MnFePtNi (Pmmm), +3% biaxial strain in the (010) plane, other dimensions held by GGA-PBEsol (remark: not the ground state) → average nearest-neighbor distance 2.600 Å, shortest Pt–neighbor distance in the first coordination shell 2.600 Å, longest Pt–neighbour distance in the first coordination sphere 2.657 Å
MnPdCo2 (P4mm), +1.5% uniaxial strain along [001], other dimensions held by GGA-PBE → average nearest-neighbor distance 2.531 Å, shortest Co–neighbor distance in the first coordination shell 2.423 Å, longest Co–neighbour distance in the first coordination sphere 2.969 Å
CuAg3Co2 (P2/m), +2.25% shear strain between [100] and [010] by GGA-PBEsol → average nearest-neighbor distance 2.560 Å, shortest Ag–neighbor distance in the first coordination shell 2.611 Å, longest Ag–neighbour distance in the first coordination sphere 2.858 Å
MoSi3C4 (Cm), -3% uniaxial strain along [001], other dimensions held by GGA-PBE → average nearest-neighbor distance 1.892 Å, shortest C–neighbor distance in the first coordination shell 1.845 Å, longest C–neighbour distance in the first coordination sphere 2.114 Å
VInO4 (I4_1/a), on the lattice of LuVO4 by GGA-PBEsol → average nearest-neighbor distance 1.826 Å, average distance from the In site to its 8 nearest neighbors 2.304 Å
ScBiO3 (R3m), on the lattice of BiRuO3 by GGA-PBE → average nearest-neighbor distance 2.028 Å, average distance from the Sc site to its 6 nearest neighbors 2.062 Å
Ni3Pd3PtFe (P-4m2), +2.25% shear strain between [001] and [100] by GGA-PBE → average nearest-neighbor distance 2.640 Å, shortest Pd–neighbor distance in the first coordination shell 2.640 Å, longest Pd–neighbour distance in the first coordination sphere 2.720 Å
Pb2Sn2S3Se (R3m), +1.8% shear strain between [0001] and [1-100] by GGA-PBE → average nearest-neighbor distance 2.878 Å, shortest Se–neighbor distance in the first coordination shell 2.907 Å, longest Se–neighbour distance in the first coordination sphere 3.224 Å
Zr2Sr2Sb3Cl3 (Amm2), on the lattice of Sr2Zr2As3Cl3 by GGA-PBE → average nearest-neighbor distance 2.786 Å, average distance from the Sb site to its first coordination shell 2.784 Å
NbSe2, isolated sheet, +1% uniaxial strain in its plane, at right angles to a shortest lattice vector by GGA-PBE → average nearest-neighbor distance 2.615 Å, vertical distance between the top and bottom atoms 3.350 Å, shortest Se–neighbor distance in the first coordination shell 2.615 Å, longest Se–neighbour distance in the first coordination sphere 2.623 Å, in-plane lateral strain -0.325 %
K3Cs3O2Br2 (Fmmm), on the lattice of Cs3Rb3O2Br2 by GGA-PBE → average nearest-neighbor distance 3.072 Å, average distance from the K site to its 2 nearest neighbors 2.777 Å
Nb3VTa2C6 (C2/m), +2.25% biaxial strain in the (100) plane, other dimensions held by r²SCAN → average nearest-neighbor distance 2.191 Å, shortest V–neighbor distance in the first coordination shell 2.196 Å, longest V–neighbour distance in the first coordination sphere 2.236 Å
PdPtFe6 (P4/mmm), +1.2% shear strain between [100] and [001] by GGA-PBEsol → average nearest-neighbor distance 2.581 Å, shortest Pt–neighbor distance in the first coordination shell 2.584 Å, longest Pt–neighbour distance in the first coordination sphere 2.614 Å
Mo2WTaSi8 (Pmmm), +1.5% biaxial strain in the (100) plane, other dimensions held by r²SCAN → average nearest-neighbor distance 2.633 Å, shortest Si–neighbor distance in the first coordination shell 2.599 Å, longest Si–neighbour distance in the first coordination sphere 2.711 Å
HfSn3O8 (C2/m), on the lattice of HfTi3O8 by GGA-PBE → average nearest-neighbor distance 2.016 Å, average distance from the Sn site to its 6 nearest neighbors 2.019 Å
ZrMnAu (C2/m), -3% biaxial strain in the (010) plane, other dimensions held by GGA-PBEsol → average nearest-neighbor distance 2.646 Å, shortest Au–neighbor distance in the first coordination shell 2.640 Å, longest Au–neighbour distance in the first coordination sphere 3.032 Å
MoZrN2 (R-3m), +5.4% shear strain between [11-20] and [0001] by GGA-PBE → average nearest-neighbor distance 2.177 Å, shortest N–neighbor distance in the first coordination shell 2.171 Å, longest N–neighbour distance in the first coordination sphere 2.281 Å
BiNb6Sb (Pm-3), -1.5% biaxial strain in the (001) plane, other dimensions held by GGA-PBEsol → average nearest-neighbor distance 2.660 Å, shortest Bi–neighbor distance in the first coordination shell 2.908 Å, longest Bi–neighbour distance in the first coordination sphere 2.939 Å
Al2AgMn (P4/mmm), on the lattice of MnNiAl2 by GGA-PBE → average nearest-neighbor distance 2.488 Å, average distance from the Ag site to its 12 nearest neighbors 2.725 Å
Hg2SeTe (P-4m2), -4.5% uniaxial strain along [001], other dimensions held by GGA-PBE → average nearest-neighbor distance 2.731 Å, shortest Hg–neighbor distance in the first coordination shell 2.705 Å, longest Hg–neighbour distance in the first coordination sphere 2.808 Å
Sb8Se3Te (P3m1), -3.6% biaxial strain in the (0001) plane, other dimensions held by r²SCAN → average nearest-neighbor distance 2.863 Å, shortest Te–neighbor distance in the first coordination shell 2.991 Å, longest Te–neighbour distance in the first coordination sphere 3.487 Å
AuLiS (P6_3/mmc) by GGA-PBEsol → average nearest-neighbor distance 2.593 Å, a-axis length 4.162 Å, c-axis length 7.003 Å, average distance from the S site to its 3 nearest neighbors 2.403 Å
Zn3Mn (Pm-3m), on the lattice of MnNi3 by GGA-PBEsol → average nearest-neighbor distance 2.478 Å, average distance from the Zn site to its 12 nearest neighbors 2.478 Å
Ga3AlSb4 (P-43m), +2.4% uniaxial strain along [111], other dimensions held by GGA-PBE → average nearest-neighbor distance 2.707 Å, shortest Sb–neighbor distance in the first coordination shell 2.707 Å, longest Sb–neighbour distance in the first coordination sphere 2.736 Å
HfSeTe, sheet, +2.4% biaxial strain in its plane by GGA-PBE → average nearest-neighbor distance 2.774 Å, vertical distance between the top and bottom atoms 3.605 Å, shortest Hf–neighbor distance in the first coordination shell 2.707 Å, longest Hf–neighbour distance in the first coordination sphere 2.915 Å
Ga4Te2SeS, isolated sheet, +1.2% biaxial strain in its plane by LDA → average nearest-neighbor distance 2.450 Å, vertical distance between the top and bottom atoms 5.076 Å, shortest Te–neighbor distance in the first coordination shell 2.613 Å, longest Te–neighbour distance in the first coordination sphere 2.650 Å
VSiC2 (P3m1), on the lattice of MoSiC2 by GGA-PBEsol → average nearest-neighbor distance 1.932 Å, average distance from the V site to its 4 nearest neighbors 1.987 Å
MoW3S8 (P-6m2), +4.5% biaxial strain in the (0001) plane, other dimensions held by PBE+D3(BJ) → average nearest-neighbor distance 2.439 Å, shortest Mo–neighbor distance in the first coordination shell 2.436 Å, longest Mo–neighbour distance in the first coordination sphere 2.436 Å
MnP-type NiSi, +1% uniaxial strain along [010], other dimensions held by GGA-PBEsol → average nearest-neighbor distance 2.271 Å, shortest Ni–neighbor distance in the first coordination shell 2.271 Å, longest Ni–neighbour distance in the first coordination sphere 2.673 Å
MoWO4 (Pnc2), on the lattice of WTiO4 by GGA-PBEsol → average nearest-neighbor distance 1.982 Å, average distance from the Mo site to its 6 nearest neighbors 2.021 Å
SnMg2SiO6 (R3), +3% uniaxial strain along [0001], other dimensions held by GGA-PBEsol → average nearest-neighbor distance 1.894 Å, shortest Sn–neighbor distance in the first coordination shell 2.033 Å, longest Sn–neighbour distance in the first coordination sphere 2.119 Å
Mg3SbBi (P3m1), +1.6% biaxial strain in the (0001) plane, other dimensions held by GGA-PBEsol → average nearest-neighbor distance 2.946 Å, shortest Bi–neighbor distance in the first coordination shell 2.917 Å, longest Bi–neighbour distance in the first coordination sphere 3.158 Å